First-principles data

Compound & Case & Theory & Remark & Segregation energy from a substitutional site in bulk MoSi2 (negative if bound) (most stable site) [eV] \\
\hline
Sb-for-Si substitution at the (112)[11̄0] symmetric tilt grain boundary in MoSi₂ with the C11b structure & one solute atom per 0.82 nm² & r²SCAN & not checked against measurements; the solute relaxes over 1 Å off that site & -0.90 \\